1. amorphous SiO2 surface bearing 4.1 OH groups per nm², reaction O-[C6H15Si]* + HfCl4 → O-HfCl3* + [C6H15Si]Cl at a full inhibitor layer of butyl(dimethylamino)dimethylsilane (bound by SiMe2(nBu)(NMe2) + H* → SiC6H15* + C2H7N; 2.1 per nm²), less one molecule per cell,, 1.45 nm² slab cell, gas phase at 10 Pa: transition-state theory on rev-vdW-DF2//r2SCAN+rVV10 (remark: not checked against measurements; one patch of a glass that a learned potential made; the slab has a lower form; with estimated vibrations) log10(net TOF / s⁻¹) at 150 °C, without competing reactions -9.8, log10(net TOF / s⁻¹) at 250 °C, without competing reactions -8.1, log10(net TOF / s⁻¹) at 350 °C, without competing reactions -6.9
2. β-Si3N4(0001) with 6.0 OH and 6.0 NH per nm², carrying the product of Ru(dmbd)(CO)3 → Ru(dmbd)(CO)2* + CO, reaction Ru(dmbd)(CO)2* + H2 → RuH(CO)2(dmbd·H)*, 1.50 nm² slab cell, gas phase at 10 Pa: transition-state theory on optB88-vdW//r2SCAN+rVV10 (remark: not checked against measurements; a lower path may exist; the product can fall back, so it assumes a further step that takes 1 s; the saddle may be that of another motion; the slab has a lower form) log10(net TOF / s⁻¹) at 150 °C, without competing reactions -6.3, log10(net TOF / s⁻¹) at 250 °C, without competing reactions -7.1, log10(net TOF / s⁻¹) at 350 °C, without competing reactions -7.6, log10(net TOF / s⁻¹) at 450 °C, without competing reactions -8.0
3. amorphous Al2O3 bearing 7.2 fluorine atoms per square nanometer, reaction aniline → NHPh* + H* (by N-H scission), 1.11 nm² slab cell, gas phase at 10 Pa: transition-state theory on ωB97M-V//r2SCAN+rVV10 (remark: r2SCAN+rVV10 missed its lab check on sticking probabilities; includes a rearrangement of the surface; one patch of a glass that a learned potential made; the product can fall back, so it assumes a further step that takes 1 s; the slab has a lower form; with estimated vibrations) log10(net TOF / s⁻¹) at 150 °C, without competing reactions -18.4, log10(net TOF / s⁻¹) at 250 °C, without competing reactions -14.9, log10(net TOF / s⁻¹) at 350 °C, without competing reactions -12.5, log10(net TOF / s⁻¹) at 450 °C, without competing reactions -11.2
4. amorphous WO3 with 4.1 OH/nm² (model of the native oxide on W), reaction [C5H13O2Si]* + Ru(tmm)(CO)3 → [C5H13O2Si]Ru(tmm)(CO)2* + CO (Ru(tmm)(CO)3 = tricarbonyl(trimethylenemethane)ruthenium) at a full inhibitor layer of trimethoxy(propyl)silane (bound by Si(nPr)(OMe)3 + H* → SiC5H13O2* + CH4O; 2.0 per nm²), less one molecule per cell,, 1.46 nm² slab cell, gas phase at 10 Pa: transition-state theory on HSE06-D3(BJ)//r2SCAN+rVV10 (remark: not checked against measurements; an unconfirmed saddle; one patch of a glass that a learned potential made; with estimated vibrations) log10(net TOF / s⁻¹) at 150 °C, without competing reactions -15.0, log10(net TOF / s⁻¹) at 250 °C, without competing reactions -12.3, log10(net TOF / s⁻¹) at 350 °C, without competing reactions -10.5